crystal & case & method & remark & result \\
\hline
reaction Ru(EtCp)2* → Ru(cyclo[C(CHCH3)CHCHCHCH])(EtCp)* + H* on Al-terminated RuAl(100) precovered with 22.3 Ru per nm² & surface cell area 1.61 nm² & rev-vdW-DF2 & this method missed its lab check on clean surfaces' barriers; an adsorbate's ring lies on the surface, and has nearly left its metal; it may split as it lands; the search may have missed a lower arrangement of the layer & activation barrier from the adsorbed reactant 0.10 eV \\
fragmentation of adsorbed SiH$_3$Cl into adsorbed SiH$_2$Cl and one hydrogen adatom on the Si-terminated (111) face of C54 TiSi$_2$ precovered with fluorine at an areal density of 15.4 atoms/nm² & surface cell area 1.36 nm² & r²SCAN+rVV10//rev-vdW-DF2 & the same calculation in rev-vdW-DF2 missed its lab check on clean surfaces' barriers; the surface itself rearranges; the layer rearranges into a lower form than its reference; the layer has a lower arrangement that the search missed; the barrier may be too high, as the path starts above the reactants' lowest state; counts from the reactant's rearranged layer; the top may be too high, as its layer is in a higher form than the reactant's; may include a further rebuilding of the surface & activation barrier from the adsorbed reactant 2.26 eV \\
reaction SiH$_3$CH$_3$* → CH$_3$* + SiH$_3$* on Si-terminated tetragonal MoSi$_2$(112) precovered with 4.0 PF$_3$ per nm² & surface cell area 1.24 nm² & r²SCAN+rVV10//rev-vdW-DF2 & the same calculation in rev-vdW-DF2 missed its lab check on clean surfaces' barriers; the surface itself rearranges; the layer rearranges into a lower form than its reference; the layer has a lower arrangement that the search missed; counts from the reactant's rearranged layer; the top may be too high, as its layer is in a higher form than the reactant's; the search may have missed a lower arrangement of the layer; only an estimate, as no saddle converged & activation barrier from the adsorbed reactant 2.38 eV \\
the reaction Ir(hfac)(CO)2* → Ir(CO)2* + hfac* on Ir(211) precovered with 2.2 Si per nm² & 1.82 nm² cell, hfac: hexafluoroacetylacetonate & r²SCAN+rVV10//rev-vdW-DF2 & the same calculation in rev-vdW-DF2 missed its lab check on clean surfaces' barriers; the barrier may be too high, as the path starts above the reactants' lowest state; the saddle has no imaginary mode on a rigid slab & activation barrier from the adsorbed reactant 0.72 eV; energy of the transition state relative to the gas-phase reactant -3.45 eV \\
bond scission in Mo(HCl)(NH)* to give Mo(NH)* and HCl* on a β-Mo$_2$N(001) slab terminated by Mo and N atoms & - & optB88-vdW//rev-vdW-DF2 & the same calculation in rev-vdW-DF2 missed its lab check & activation barrier from the adsorbed reactant 0.32 eV \\
reaction Ni(iPr-amd)* → Ni(CH3CH(CH3)NC(CH3)NC(CH3)CH3)* + H* on Al-terminated NiAl(100) & iPr-amd: N,N'-diisopropylacetamidinate & r²SCAN+rVV10//rev-vdW-DF2 & the same calculation in rev-vdW-DF2 missed its lab check; the barrier may be too low, as DFT didn't follow the whole path & activation barrier from the adsorbed reactant 0.60 eV \\
the reaction Ru(Me-amd)2(CO)2* → Ru(Me-amd)(CO)2* + Me-amd* on Ru(10-15) precovered with 11.8 H per nm² & 1.69 nm² cell, Me-amd: N,N'-dimethylacetamidinate & rev-vdW-DF2 & this method missed its lab check on clean surfaces' barriers; an adsorbed state may be short-lived; the barrier may be far too high, as the path may not begin at the reactant's lowest pose; the saddle has no imaginary mode on a rigid slab & activation barrier from the adsorbed reactant 0.63 eV \\
MoO$_2$F$_2$* → MoOF$_2$* + O* on Mo(110) precovered with 10.7 NH/nm² & surface cell area 1.12 nm² & r²SCAN+rVV10//rev-vdW-DF2 & the same calculation in rev-vdW-DF2 missed its lab check on clean surfaces' barriers; the layer rearranges into a higher form than its reference, and a lower one may exist; the barrier may be too high, as the path starts above the reactants' lowest state; the saddle has no imaginary mode on a rigid slab; the saddle is mainly another motion than the bond's breaking & activation barrier from the adsorbed reactant 0.79 eV \\
SiF$_4$(ads) → SiF$_3$(ads) + F(ads) on RhSi(011) (MnP structure, b < a < c), Si termination, Si precoverage 15.2 nm⁻² & surface cell area 1.58 nm² & RPBE//rev-vdW-DF2 & the reactant is unbound in this method, so this means little & activation barrier from the adsorbed reactant 1.00 eV \\
elementary step Si$_2$Cl$_6$* → SiCl$_2$SiCl$_3$* + Cl* on the Si-terminated ZrSi$_2$(021) surface, axes c < a < b & - & RPBE//rev-vdW-DF2 & an adsorbed state has a lower form, perhaps behind a barrier; DFT didn't follow the whole path; the reactant is unbound in this method, so this means little & activation barrier from the adsorbed reactant 0.74 eV \\
reaction Al(CH3CH(CH2)CH3)(dmap)* → Al(dmap)* + CH3CH(CH2)CH3* on Al-terminated Ni2Al3(10-11) & dmap: 1-dimethylamino-2-propoxide & optB88-vdW//rev-vdW-DF2 & the same calculation in rev-vdW-DF2 missed its lab check & activation barrier from the adsorbed reactant 1.11 eV \\
the reaction SiH3N(CH3)2* → SiH2N(CH3)2* + H* on Co/Si-terminated CoSi(100) precovered with 3.4 N(CH3)2 per nm² & 1.17 nm² cell & RPBE//rev-vdW-DF2 & the layer rearranges into a higher form than its reference, and a lower one may exist; it may split as it lands; the reactant is unbound in this method, so this means little & activation barrier from the adsorbed reactant 0.09 eV \\